DFT results

| compound | system | functional | remark | initial-state Ga 1s binding-energy shift (relative to its element's mean in the defect-free film) [eV] | initial-state Ga 1s binding-energy shift (relative to the same atom without the defect) [eV] |
|---|---|---|---|---|---|
| low-density a-InGaZnO₄ model with ρ = 5.24 g·cm⁻³ | Ga atom (bonded to 4 O; 3.88 Å from the defect) at an O vacancy (charge 0; the missing O was bonded to 1 In and 2 Zn; nearest metals In at 1.7 Å, Zn at 1.7 Å, Zn at 2.9 Å, Ga at 3.1 Å and Ga at 3.3 Å) | r²SCAN | not checked against measurements; a learned potential made the glass; with the core hole its sign may differ | 0.16 | 0.00 |
| amorphous In-Ga-Zn oxide (In:Ga:Zn = 1:1:2) | Ga atom (bonded to 4 O; 3.90 Å from the defect) at interstitial H (charge -1; as H on metal; nearest metals Zn at 1.7 Å, In at 1.9 Å, Zn at 2.7 Å, Ga at 2.9 Å and Zn at 3.4 Å) | r²SCAN | not checked against measurements; a learned potential made the glass; usually not the lowest form at this charge; includes a lasting rearrangement of the glass; without the cell's charged background, about 0.2 eV higher per unit of positive charge; with the core hole its sign may differ | 0.38 | 0.04 |
| amorphous Ga-Zn oxide (Ga:Zn = 5:1) | Ga atom (bonded to 5 O; 3.90 Å from the defect) at interstitial H (charge -1; as H on metal; nearest metals Ga at 1.5 Å, Ga at 1.8 Å, Ga at 3.0 Å, Ga at 3.1 Å and Ga at 3.2 Å) | r²SCAN | not checked against measurements; a learned potential made the glass; usually not the lowest form at this charge; without the cell's charged background, about 0.2 eV higher per unit of positive charge; with the core hole its sign may differ | -0.44 | -0.50 |
| amorphous InGaZnO_x (In/Ga/Zn molar ratio 1/3/2) | Ga atom (bonded to 4 O and 1 H; to 5 O without the defect; 1.89 Å from the defect) at an O vacancy holding one H (charge -1; as H on metal; the missing O was bonded to 1 In and 2 Ga; nearest metals Ga at 1.8 Å, Ga at 2.0 Å, Ga at 2.8 Å, In at 3.0 Å and Zn at 3.3 Å) | r²SCAN | not checked against measurements; a learned potential made the glass; metals trap two of the electrons, and in HSE06 such forms are almost never as stable as charge +1; includes a lasting rearrangement of the glass; without the cell's charged background, about 0.2 eV higher per unit of positive charge; with the core hole its sign may differ | 0.26 | 0.24 |